At the DFT (PBEsol) level, Pb4HgS5 (space group R-3m) (remark: without LO-TO splitting) shows a highest zone-center phonon of 236 cm-1. According to DFT (PBEsol), CaZrP (space group P4/nmm) has a bulk modulus of 78 GPa. According to r2SCAN meta-GGA, AuGa3Mg3Pt2 (space group P-62m) has a volume of 17 Å³/atom. At the PBEsol+DMFT level, AuCuO4Rb2 (space group Amm2) shows a largest lasting moment of a d shell in the paramagnet of 0.022 μB and a largest instantaneous moment of a d shell of 0.828 μB. According to r2SCAN meta-GGA, InTi (space group Pmma) has a bulk modulus of 102 GPa. At the MS1 level, MgPb2SSe2 (space group P-3m1) shows a hole mass (harmonic mean over directions) of 0.199 m_e. According to DFT (PBEsol), TiZn2Zr (space group Fm-3m) (remark: without LO-TO splitting) has a highest zone-center phonon of 229 cm-1. According to r2SCAN meta-GGA, As2Ga6InP5 (space group R3m) has a volume of 22 Å³/atom.